compound; space group; case; theory; remark; net moment [μB per atom]
Co4Ga3Ti; Pmmm; at the lattice parameters of MnCo4Ga3; DFT (r2SCAN); -; 0.23
CuFeRbTe2; I-4m2; -; MS-PBEl; not the ground state; 0.79
Co2ScTi; P4/mmm; -; hybrid DFT (HSE06); doubtful; 0.27
barium plutonate (BaPuO3); Pm-3m; -; DFT (PBEsol); -; 0.80
CuO6Sn2Zn; R3; -; DFT (LDA); -; 0.10
Ga5Mn2Sc; I4/mmm; collinear AFM, moments changing sign from one (100) plane to the next; DFT (PBEsol); -; 0.00
YCo2P2; P4/nmm; -; OFR2; -; 0.12
CoSi2WZr; I-4m2; (001) plane strained biaxially by +3%; rMS-RPBEl; -; 0.33